Calculated properties

RPBE//rev-vdW-DF2 predicts that NH2NH* on Rh(111) with C5H5 preadsorbed at 1.3 nm⁻² (1.57 nm² of surface per periodic cell) (remark: the same calculation in rev-vdW-DF2 missed its lab check on clean surfaces; the clean surface's cell may differ in width) has a change in adsorption energy from the clean surface (positive if weaker) of 0.27 eV.
r2SCAN+rVV10//rev-vdW-DF2 gives MoF5/Si-terminated Mo3Si(110) with an H precoverage of 14.8 nm⁻² (1.35 nm² of surface per periodic cell) (remark: the same calculation in rev-vdW-DF2 missed its lab check on clean surfaces; the layer rearranges into a higher form than its reference, and a lower one may exist; it may split as it lands; an adsorbed state may be short-lived) a change in adsorption energy from the clean surface (positive if weaker) of -0.05 eV.